First-principles data

BaFe2B2O6 (I4/mcm) | r2SCAN | net spin moment 0.00 Bohr magnetons per atom
PtNi5 (Pmmm, No. 47) | PBEsol | density of states within about 0.2 eV of the Fermi energy 1.685 states/eV per atom | spin polarisation near the Fermi level -75.97 % | highest spin magnetic moment among all atomic sites 0.685 μB